diamond-cubic Ge, pair made of O at an interstitial site and a substitutional Si atom, ground-state structure at each charge state q / DD-r²SCAN / algebraically smallest eigenvalue of Pij, the elastic dipole tensor, in the 0 charge state (positive if the crystal expands): 0.7 eV / second-largest principal component of the elastic dipole tensor for charge state 0 (positive if the defect expands the lattice): 1.0 eV / largest eigenvalue of the defect force-dipole tensor at charge 0 (positive when the defect expands the lattice): 13.6 eV
amorphous 3:2:1 indium-gallium-zinc oxide, O atom (bonded to 1 In, 1 Ga and 1 Zn; 2.93 Å from the defect) at an O vacancy holding one H (charge +1; as H on metal; the missing O was bonded to 1 In, 1 Ga and 2 Zn; nearest metals In at 2.0 Å, Zn at 2.1 Å, Zn at 2.3 Å, Ga at 2.5 Å and In at 3.6 Å) / HSE06 on r²SCAN geometries (remark: such values missed their lab check; a learned potential made the glass; includes a lasting rearrangement of the glass) / oxygen-17 quadrupolar coupling C_Q: 4.61 MHz
hydroxylated α-Al2O3(0001) surface with 15.3 bridging OH groups per nm², band of the symmetric Mo-F stretch of F bonded to Mo (one mode per cell) at the reacting site before the step O-H* + (O)2MoF4* → (O)3MoF3* + HF (earlier: MoF6 binds at O-H and loses F as HF, then the grafted group loses F as HF to another O-H), A_cell = 1.4 nm² / rev-vdW-DF2 (remark: such values missed their lab check in r2SCAN+rVV10; less sure, as it couples to atoms that were held) / band position (harmonic approximation): 605 cm^-1
GaAs (F-43m) with F on 3.12% of the As sites (6.9×10²⁰ cm⁻³), periodic array of neutral dopants, at the undoped r2SCAN lattice, site symmetry mm2, no spin-orbit coupling / TASK on r²SCAN geometries (remark: not checked against measurements; one dopant per cell can't show mixed charge states) / free-carrier-to-dopant ratio n_free/N_dop (carriers in host bands): 0.00
S adsorbed on clean Si(100)-p(2×2) with tilted dimers, 1.7 atoms/nm², A = 1.18 nm² per surface cell / r²SCAN+rVV10 (remark: from a provisional projection) / ⟨ICOHP⟩ of intact Si–Si back bonds, before modification, surface Si sites taking up 1 added S: -5.59 eV / mean ICOHP of the intact Si–Si back bonds after modification, for surface Si bonded to 1 added S: -5.19 eV
rock-salt Al0.67Sc0.33N co-doped with 8.33 at.% Zn and 8.33 at.% Ti (cation basis), zero pressure, one Al24Sc16Ti4Zn4N48 SQS / r²SCAN+rVV10 / effective CN of Al: 5.8 / mean bond length of aluminum atoms: 2.071 Å / effective CN of Sc: 5.9 / mean bond length of scandium atoms: 2.170 Å / effective CN of Zn: 5.8 / mean bond length of zinc atoms: 2.184 Å
wurtzite AlN (P63mc), Ge on Al's site next to Hf on Al's site, charge -1, spin 1/2, about Cs symmetry, nucleus: Al with 4 N at 1.88 to 1.90 Å, 5.3 Å from the atom with the most spin, mean of 2 alike / DD-PBE0 on HSE06 geometries / ²⁷Al nuclear quadrupole coupling constant (NQCC): 1.55 MHz / integrated spin magnetization in the atom's Voronoi volume: 0.003 electrons
polar orthorhombic HfO2 (space group 29) with cation-site Sc at 6.25% and compensating O vacancies on 1.56% of the O sublattice, epitaxially strained to the (001) plane of the polar phase at +2% biaxial strain, in its own lowest-energy orientation, single Hf30Sc2O63 SQS / LDA (remark: not checked against measurements) / relative energy (polar Pca2_1 film = 0): -14.1 meV per formula unit